## gas-phase reaction AsH2(OMe) → AsH + MeOH
CCSD(T)//PBE0-D3(BJ) results
remark: not checked against measurements
heat of reaction at 298 K (ΔH, negative if exothermic): 128.8 kJ/mol

## gas-phase reaction GeCl3(NHiPr) → GeCl3(NH2) + propene
PBE0-D3(BJ) results
remark: not checked against measurements
heat of reaction at 298 K (ΔH, negative if exothermic): 81.8 kJ/mol
reaction entropy ΔSr (298 K, 1 bar): 182 J/(mol K)

## gas-phase oxidative addition NbCp(CO)3 + HCl → NbHCpCl(CO)3
PBE0-D3(BJ)//ωB97X-D3(BJ) results
remark: the same calculation in ωB97M-V missed its lab check on transition metals' reaction enthalpies
heat of reaction ΔH at 298 K: -156.2 kJ/mol

## gas-phase protolysis CoCp2 + HCOOH → Co(HCOO)Cp + CpH
r²SCAN-D4//ωB97X-D3(BJ) results
remark: the same calculation in ωB97M-V missed its lab check on transition metals' reaction enthalpies
heat of reaction ΔH at 298 K: 61.4 kJ/mol

## gas-phase reaction Al(dmap)I2 → Al(CH3NCH2CH(CH3)O)I2 + CH3, dmap: 1-dimethylamino-2-propoxide
r²SCAN+rVV10//PBE0-D3(BJ) results
remark: not checked against measurements
ΔH_rxn at 298 K: 281.1 kJ/mol

## gas-phase reaction BH2(iPr) → BH + C3H8
PBE0-D3(BJ) results
remark: not checked against measurements
heat of reaction at 298 K (ΔH, negative if exothermic): 370.5 kJ/mol
reaction entropy ΔSr (298 K, 1 bar): 132 J/(mol K)

## gas-phase ligand-exchange reaction SiH(CH3)3 + Zn(C2H5)2 → Si(CH2CH3)(CH3)3 + ZnH(C2H5)
CCSD(T)//ωB97X-D3(BJ) results
remark: not checked against measurements
heat of reaction ΔH at 298 K: -18.5 kJ/mol

## gas-phase reaction Co(acac)(cod) + NH3 → Co(NH2)(cod) + Hacac, acac: acetylacetonato, cod: 1,5-cyclooctadiene
ωB97M(2)//PBE0-D3(BJ) results
remark: not checked against measurements; a ground state's spin is unsure
heat of reaction at 298 K (ΔH, negative if exothermic): 151.1 kJ/mol

## gas-phase abstraction Hf(N(CH3)2)4 + H → Hf(CH3NCH2)(N(CH3)2)3 + H2
PBE0-D3(BJ)//ωB97X-D3(BJ) results
remark: the same calculation in ωB97M-V missed its lab check on transition metals' reaction enthalpies
heat of reaction ΔH at 298 K: -56.0 kJ/mol

## gas-phase reaction MoO2(Me-amd)2 + NH3 → MoO2(NH2)(Me-amd) + HMe-amd, Me-amd: N,N'-dimethylacetamidinato
ωB97M(2)//PBE0-D3(BJ) results
remark: not checked against measurements
heat of reaction at 298 K (ΔH, negative if exothermic): 55.4 kJ/mol

## gas-phase reaction CpH → Cp + H
RPBE//PBE0-D3(BJ) results
ΔH_rxn at 298 K: 319.5 kJ/mol

## the gas-phase reaction CoCp(CO) + SiH3NHSiH3 → CoH(N(SiH3)2)Cp(CO), second reactant: a molecular model of an imide bridge; surface modeled: silicon nitride
ωB97M-V//ωB97X-D3(BJ) results
remark: not checked against measurements
heat of reaction ΔH at 298 K: 25.8 kJ/mol
ΔrG(100 °C, 1 bar): 102.2 kJ/mol
ΔrG(200 °C, 1 bar): 122.7 kJ/mol
ΔrG(300 °C, 1 bar): 143.0 kJ/mol
ΔrG(400 °C, 1 bar): 163.2 kJ/mol